DFT results

1. KPCl6 (#216): r2SCAN + spin-orbit coupling valence split off energy 0.071 eV, valence spin splitting 0.00 meV, conduction spin splitting 0.00 meV
2. SrCaZnSbAs (#36): r2SCAN + spin-orbit coupling valence split off energy 0.47 eV, valence spin splitting 9 meV, valence spin splitting coefficient α 0.45 eV Å, conduction spin splitting 0.00 meV, conduction spin splitting coefficient α 0.07 eV Å
3. Ra2OsH6 (#225): r2SCAN + spin-orbit coupling valence split off energy 0.25 eV, valence spin splitting 0.00 meV, valence spin splitting coefficient α 0.00 eV Å, conduction spin splitting 0.00 meV, conduction spin splitting coefficient α 0.00 eV Å
4. NaLi2Bi (#225): r2SCAN + spin-orbit coupling valence split off energy 1.99 eV, valence spin splitting 0.00 meV, valence spin splitting coefficient α 0.00 eV Å, conduction spin splitting 0.00 meV, conduction spin splitting coefficient α 0.00 eV Å
5. ordered In0.5Al0.5As (#160): r2SCAN + spin-orbit coupling valence split off energy 0.32 eV, valence spin splitting 0.00 meV, conduction spin splitting 0.00 meV
6. Cs2RbIrO6 (#225): r2SCAN + spin-orbit coupling valence split off energy 0.018 eV, valence spin splitting 0.00 meV, valence spin splitting coefficient α 0.00 eV Å, conduction spin splitting 0.00 meV, conduction spin splitting coefficient α 0.00 eV Å
7. ordered Mg0.5Zn0.5S (#33): r2SCAN + spin-orbit coupling valence split off energy 0.066 eV, valence spin splitting 0.00 meV, valence spin splitting coefficient α 0.09 eV Å, conduction spin splitting 0.00 meV
8. SrZn3Ti4O12 (#204): r2SCAN + spin-orbit coupling valence split off energy 0.015 eV, valence spin splitting 0.00 meV, valence spin splitting coefficient α 0.00 eV Å, conduction spin splitting 0.00 meV, conduction spin splitting coefficient α 0.00 eV Å
9. CuAlTeSe (#24): r2SCAN + spin-orbit coupling valence split off energy 0.30 eV, valence spin splitting 0.00 meV, valence spin splitting coefficient α 0.08 eV Å, conduction spin splitting 0.00 meV
10. Ag6TaVSe8 (#115): r2SCAN + spin-orbit coupling valence split off energy 0.063 eV, valence spin splitting 0.00 meV, valence spin splitting coefficient α 0.05 eV Å, conduction spin splitting 0.00 meV
11. Ti3Pd4As4 (#121): r2SCAN + spin-orbit coupling valence split off energy 0.13 eV, valence spin splitting 0.00 meV, valence spin splitting coefficient α 0.05 eV Å, conduction spin splitting 0.00 meV
12. LiBa4Pa3S12 (Im-3m): r2SCAN + spin-orbit coupling valence split off energy 0.046 eV, valence spin splitting 0.00 meV, valence spin splitting coefficient α 0.00 eV Å, conduction spin splitting 0.00 meV, conduction spin splitting coefficient α 0.00 eV Å
13. scandium sesquisulfide (#12): r2SCAN + spin-orbit coupling valence split off energy 0.098 eV, valence spin splitting 0.00 meV, valence spin splitting coefficient α 0.00 eV Å, conduction spin splitting 0.00 meV, conduction spin splitting coefficient α 0.00 eV Å
14. cesium magnesium fluoride (#221): r2SCAN + spin-orbit coupling valence split off energy 0.37 eV, valence spin splitting 0.00 meV, valence spin splitting coefficient α 0.00 eV Å, conduction spin splitting 0.00 meV, conduction spin splitting coefficient α 0.00 eV Å
15. beryllia (#223): r2SCAN + spin-orbit coupling valence split off energy 0.014 eV, valence spin splitting 0.00 meV, valence spin splitting coefficient α 0.00 eV Å, conduction spin splitting 0.00 meV, conduction spin splitting coefficient α 0.00 eV Å
16. ordered LaBr0.5Cl2.5 (#6): r2SCAN + spin-orbit coupling valence split off energy 0.32 eV, valence spin splitting 0.00 meV, valence spin splitting coefficient α 0.08 eV Å, conduction spin splitting 0.00 meV
17. NaRaTiNbO6 (#216): r2SCAN + spin-orbit coupling valence split off energy 0.017 eV, valence spin splitting 0.00 meV, conduction split off energy 0.070 eV, conduction spin splitting 0.00 meV
18. Cs2KTaTe4 (#121): r2SCAN + spin-orbit coupling valence split off energy 0.41 eV, valence spin splitting 0.00 meV, valence spin splitting coefficient α 0.06 eV Å, conduction spin splitting 0.00 meV, conduction spin splitting coefficient α 0.11 eV Å
19. ordered BeSn0.5Ge0.5P2 (#82): r2SCAN + spin-orbit coupling valence split off energy 0.095 eV, valence spin splitting 0.00 meV, conduction spin splitting 0.00 meV
20. CdSnAsP (#24): r2SCAN + spin-orbit coupling valence split off energy 0.20 eV, valence spin splitting 2 meV, valence spin splitting coefficient α 0.18 eV Å, conduction spin splitting 0.00 meV
21. germanium(IV) fluoride (#217): r2SCAN + spin-orbit coupling valence split off energy 0.033 eV, valence spin splitting 0.00 meV, conduction spin splitting 0.00 meV
22. K2ZrTeO6 (#225): r2SCAN + spin-orbit coupling valence split off energy 0.019 eV, valence spin splitting 0.00 meV, valence spin splitting coefficient α 0.00 eV Å, conduction spin splitting 0.00 meV, conduction spin splitting coefficient α 0.00 eV Å
23. LiAgTe (#216): r2SCAN + spin-orbit coupling valence split off energy 0.65 eV, valence spin splitting 0.00 meV, conduction spin splitting 0.00 meV
24. Ba3InSe4Cl (#140): r2SCAN + spin-orbit coupling valence split off energy 0.40 eV, valence spin splitting 0.00 meV, valence spin splitting coefficient α 0.00 eV Å, conduction spin splitting 0.00 meV, conduction spin splitting coefficient α 0.00 eV Å